At the transition-state theory on rev-vdW-DF2//r²SCAN+rVV10 level, the reaction ZnEt2 → C4H9Zn* + H* (by C-H scission; ZnEt2 = diethylzinc) at a full inhibitor layer of (dimethylamino)trimethylsilane (bound by SiMe3(NMe2) → SiC5H14N* + ½ H2; 2.0 per nm²) on Mo(110) (clean surface) (10 Pa gas pressure, 1.54 nm² cell) (remark: not checked against measurements; an unconfirmed saddle; the inhibitors move aside, over an unknown barrier; with estimated vibrations) shows an Arrhenius activation energy at 250 °C, relative to the adsorbed state of 0.39 eV, a log10 of the surface reaction rate constant relative to the adsorbed state, k in s⁻¹, T = 250 °C of 9.4 and a log10 of the probability of reaction per gas-surface collision at 250 °C of -0.2.

According to r2SCAN, an O atom (bonded to 2 Ga and 1 Zn; 3.13 Å from the defect) at an O vacancy holding one H (charge -1; as H on metal; the missing O was bonded to 2 In and 1 Ga; nearest metals Ga at 1.8 Å, In at 1.8 Å, In at 2.0 Å, Ga at 3.2 Å and Ga at 3.2 Å) in amorphous phase of In-Ga-Zn-O with 1:3:2 cation stoichiometry (remark: such values missed their lab check; a learned potential made the glass; it may ionize in a larger cell; metals trap two of the electrons, and in HSE06 such forms are almost never as stable as charge +1) has a C_Q(¹⁷O) of 4.82 MHz and an asymmetry η$_Q$ of the quadrupole coupling tensor of 0.38.

According to r²SCAN+rVV10, an isolated slab with 6 metal-atom layers built from bulk ferroelectric Pca21 HfO$_2$ in the (110) orientation (bulk polarization along c, pristine surfaces) (remark: not checked against measurements) has a CN_eff (cation layer 1 from the surface, two-face average) of 5.3, a CN_eff (cation layer 2 from the surface, two-face average) of 6.7 and a CN_eff (cation layer 3 from the surface, two-face average) of 6.9.

According to harmonic transition-state theory on r²SCAN+rVV10//rev-vdW-DF2, the reaction Si2H6* → 2 SiH3* on Ru(0001) precovered with 5.9 O per nm² (1.02 nm² cell) (remark: the same calculation in rev-vdW-DF2 missed its lab check on clean surfaces' barriers; an adsorbate has partly split; it may split as it lands) has a log10 of the forward rate constant in s⁻¹ at 200 °C of 6.3, a log10 of the forward rate constant in s⁻¹ at 300 °C of 7.5 and a log10 of the forward rate constant in s⁻¹ at 400 °C of 8.3.